r2SCAN+rVV10 predicts that hydroxylated α-Al2O3(1-102), with 4.1 terminal OH and 4.1 bridging OH per nm², after adsorbing 3.3 HCl per nm² (1.22 nm² cell) (remark: from a provisional projection; the starting surface has a lower form) has a mean ICOHP per Cl–Al bond, added Cl with 1 Al neighbours of -5.14 eV and a mean BO(Cl–Al) by ICOBI, added Cl bonded to 1 Al of 0.55.